Computed values

| formula | symmetry | method | magnetization M [μ_B/atom] |
|---|---|---|---|
| Li4BaP2 | R-3m | r²SCAN | 0.00 |